* amorphous 2:3:1 indium-gallium-zinc oxide, Zn atom (bonded to 4 O; to 5 O without the defect; 2.63 Å from the defect) at an O vacancy with one H 3.9 Å away (charge -1; as H on metal; the missing O was bonded to 1 In, 2 Ga and 1 Zn; the metals nearest to the vacant site are Zn at 1.5 Å, Ga at 1.8 Å, Ga at 2.1 Å, Zn at 2.6 Å and In at 3.6 Å): r2SCAN (remark: such values missed their lab check; a learned potential made the glass; metals trap two of the electrons, and in HSE06 such forms are almost never as stable as charge +1) quadrupole coupling C_Q of ⁶⁷Zn 34.8 MHz, field-gradient asymmetry η 0.47
* free-standing 2H-MoSe₂ monolayer with an Al interstitial inside the layer: HSE06 (remark: the same atoms are lower as another defect; the spin is unsure; such sites, shapes and spins missed their lab check) net spin moment (charge +1) 2 μB
* organosilicate glass (SiCOH) with one methyl group to three Si (modelled as Si30C10O55H30), reaction Si-CH3 + H2S → Si-SH + CH4 of one molecule with one Si-CH3 bond, at one 1.84 Å bond picked for a low product, with the attacked Si bonded to 3 O and 1 C, and the leaving C to 3 H and 1 Si at angles of 110°, 111° and 112° to the bond: r2SCAN+rVV10 (remark: not checked against measurements; the glass is a bond-switching model) energy of the molecule beside the bond before it reacts (relative to the free gas and the empty glass) -0.44 eV
* protolytic elimination of HCl from WOCl₄ + PH₃ to form WO(PH₂)Cl₃ in the gas phase: r2SCAN-D4//ωB97X-D3(BJ) (remark: the same calculation in ωB97M-V missed its lab check on transition metals' reaction enthalpies) reaction enthalpy at 298 K 62.7 kJ/mol
* 3-atom tin cluster on oxygen-covered W(110) (1/2 monolayer, three-fold hollows, 2×1), most stable cluster geometry obtained, surface reaction not included: PBEsol (remark: the same calculation in r2SCAN+rVV10 missed its lab check; the program warned about an electronic state) binding energy per atom against free atoms (positive if bound) 3.72 eV
* interstitial O near the interface of Al2O3 on cation-terminated In0.5Ga0.5As(001), 6.0 Å into the In0.5Ga0.5As from interface 2, the lower cation-terminated (001) face of In0.5Ga0.5As against Al2O3, bonded to 1 As + 1 Ga + 1 In at charge +2, bonded to 2 Ga + 2 In at charge -2: HISS (remark: one site in one model; its depth differs with its charge; the same calculation in HSE06 missed its lab check) transition level above valence band of In0.5Ga0.5As (+2/0) 0.17 eV
* amorphous GaZnO_x (Ga/Zn = 2/1), O atom (bonded to 2 Ga and 1 Zn; 3.67 Å from the defect) at interstitial H (charge -1; as a hydroxyl; nearest metals Ga at 2.4 Å, Ga at 2.5 Å, Ga at 2.6 Å, Ga at 2.8 Å and Zn at 3.0 Å): LAK on r2SCAN geometries (remark: such values missed their lab check; a learned potential made the glass; metals trap two of the electrons; includes a lasting rearrangement of the glass) quadrupole coupling C_Q of ¹⁷O 5.97 MHz
* Ni-site Mo at the coincidence interface of NiAl(110) on O-terminated α-quartz SiO₂(0001), 1 solute per 1.74 nm², 15:8 surface unit cell match, twist angle 30°, SiO₂ strain 2.9% and 0.8%: r2SCAN (remark: not checked against measurements; an idealized interface, with no sites tried inside the SiO2; the partner has distorted; the conductor would break within itself first; the fracture surfaces are metastable; the bare oxygen-rich face may have a lower form) free-surface segregation energy from a substitutional site in bulk NiAl (negative if bound) (solute on the NiAl fracture surface) -0.98 eV
* bare Ru(101̄0) substrate, ordered monolayer of the carboxylic acid C5H10O2 (R-COOH → RCOO* + ½ H2, R = butyl), coverage 3.49 molecules nm⁻², 2 per surface cell: rev-vdW-DF2 number of gauche bonds in the tails 0 per cell, mean number of bonds to the surface 2 per molecule, mean bond length from the molecule's O to the surface's Ru 2.07 Å
* surface reaction CH₃OH(ads) → CH₃O(ads) + H(ads) on Cp-covered Mo(321) (2.4 Cp nm⁻²), 1.67 nm² of surface per periodic cell: rev-vdW-DF2 (remark: this method missed its lab check on clean surfaces' barriers; the layer has a lower arrangement that the search missed) activation barrier from the adsorbed reactant 0.24 eV, reverse activation barrier from the separately adsorbed products 1.93 eV
* reaction Ni(CO)* → Ni* + CO* on Si-terminated NiSi2(111) precovered with 15.6 Ni per nm², 1.15 nm² of surface per periodic cell: RPBE//rev-vdW-DF2 (remark: the clean surface's value is doubtful) energy of the transition state less that on the clean surface, both relative to the gas 0.36 eV
* SF₆ adsorbed on the bare (111) facet of Ni, not dissociated, surface concentration 1.20E14 cm-2: r2SCAN+rVV10 (remark: at best metastable, as a reacted form is lower in r2SCAN+rVV10) net Bader charge on the adsorbate -0.06 e, work function change on adsorption -0.20 eV, magnitude of the adsorbate's Hirshfeld spin moment 0.00 μB
* rhombohedral AlLaO₃ (R3̄c, #167), N-N pair (N_O–N_O), charge +1, C1 symmetry, local vibrational mode: the only one found about its light atoms, mainly a stretch of N-N: RPBE at r2SCAN's lattice (remark: its lab check passed, but had no case like this) harmonic wavenumber 998 cm-1
* α-Al₂O₃ (R3̄c, #167), As substituting for O, spin state with total moment 0 μB for defect charge +3 and 1 μB for defect charge +2, metastable form of the defect at charge +3: r2SCAN (remark: it has rearranged away from the named sites; one charge is never the lowest (negative U); such energies were too low in their lab check) vertical emission energy if radiative (electron capture at charge +3) 2.85 eV, vertical photoionization energy (electron release from charge +2) 6.82 eV, vertical emission energy if radiative (hole capture at charge +2) 0.33 eV, vertical photoionization energy (hole release from charge +3) 4.30 eV
* wurtzite AlN co-doped with Sr (8.33% of cation sites) and Zr (8.33% of cation sites), fully relaxed, one Al₄₀Sr₄Zr₄N₄₈ SQS, uniform switching through the layered hexagonal (P6_3/mmc) structure: r2SCAN+rVV10 volume per cation site (at the transition state) 21.88 Å³, c/a ratio (at the transition state) 1.278, computed band gap (at the transition state) 2.25 eV
* the reaction Pt(CH3)3(Cp)* → Pt(cyclo[CCHCHCHCH])(CH3)3* + H* on Si-terminated PtSi(011) (axes b < a < c) precovered with 3.8 CH3 per nm², 1.58 nm² cell: harmonic transition-state theory on RPBE//rev-vdW-DF2 (remark: may be too fast, as any rise to the separated fragments isn't counted) log10 of the reaction probability per collision from the gas (300 °C, if the layer doesn't block it) -17.9
* InAs, Cd substituting for In, defect charge -1, carrier-phonon scattering not included: HSE06 (partly with r2SCAN force constants) + T-matrix and Boltzmann transport (remark: the same calculation in r2SCAN missed its lab check on dopants that give free carriers; the defect's scattering is probably a little low) threshold defect concentration (lowering the lattice thermal conductivity at 300 K by 10%) 4.6e+19 cm⁻³
* SiHI₂* → SiHI* + I* on the Si/Ti-terminated C54-TiSi₂(131) surface (lattice parameters a < b < c): rev-vdW-DF2 Si-I distance in the transition state (breaking bond) 3.22 Å, magnitude of the transition state's imaginary frequency (rigid slab) 70 cm-1, net Bader charge on the adsorbate in the transition state -0.83 e, zero-point correction to the forward barrier -0.01 eV
* the gas-phase ion-pair formation e⁻ + GeMe2(CF3) → GeMe2⁺ + CF3⁻ + e⁻: CCSD(T)//ωB97X-D3(BJ) (remark: not checked against measurements) thermochemical threshold energy at 0 K 8.34 eV
* amorphous In-Zn oxide (In:Zn = 1:5), O atom (bonded to 4 Zn; 3.06 Å from the defect) at an O vacancy with one H 4.0 Å away (charge -1; as H on metal; the missing O was bonded to 4 Zn; the metals nearest to the vacant site are In at 1.9 Å, Zn at 2.0 Å, Zn at 2.0 Å, Zn at 2.0 Å and In at 3.2 Å): LAK on r2SCAN geometries (remark: such values missed their lab check; a learned potential made the glass; it may ionize in a larger cell; metals trap two of the electrons, and in HSE06 such forms are almost never as stable as charge +1) quadrupole coupling C_Q of ¹⁷O -2.74 MHz
* As₂Se₃ with an amorphous structure, one N2 molecule, at the saddle point of the hop through one cell's limiting aperture, centered 2.44 Å from the closest atom of the undeformed glass, nearest contact N–Se 2.86 Å: r2SCAN+rVV10 (remark: a learned potential made the glass; the top is approximate, as no saddle converged) harmonic wavenumber of the guest with the glass held still (highest mode) 2430 cm-1, harmonic wavenumber of the guest with the glass held still (2nd highest mode) 200 cm-1, harmonic wavenumber of the guest with the glass held still (3rd highest mode) 180 cm-1, harmonic wavenumber of the guest with the glass held still (4th highest mode) 140 cm-1, harmonic wavenumber of the guest with the glass held still (5th highest mode) 120 cm-1
* amorphous InGaO_x (In/Ga = 1/1), Ga atom (bonded to 4 O; 2.35 Å from the defect) at an O vacancy (charge +2; the missing O was bonded to 1 In and 2 Ga; nearest metals Ga at 2.1 Å, In at 2.3 Å, Ga at 2.4 Å, Ga at 3.0 Å and In at 3.5 Å): LAK on r2SCAN geometries (remark: such values missed their lab check; a learned potential made the glass) quadrupole coupling C_Q of ⁷¹Ga 12.7 MHz
* SiH2I2 adsorbed on Ni-terminated δ-Ni2Si(100) (axes b < a < c) precovered with 22.9 Ni per nm², 1.05 nm² of surface per periodic cell: r2SCAN+rVV10//rev-vdW-DF2 (remark: the same calculation in rev-vdW-DF2 missed its lab check on clean surfaces; may include the slab's own magnetism; it may split as it lands) adsorption energy (negative if bound) -1.64 eV
* S grain-boundary diffusion in fcc Rh along the Σ5 (210)[001] symmetric tilt boundary: PBEsol (remark: the same calculation in r2SCAN missed its lab check) migration barrier of the pair of substitutional S and a vacancy on Rh sites (along [001]) 1.04 eV, migration barrier of the pair of substitutional S and a vacancy on Rh sites (along [1-20]) 1.53 eV, migration barrier of the S interstitial or interstitialcy (along [001]) 1.12 eV, migration barrier of the S interstitial or interstitialcy (along [1-20]) 1.53 eV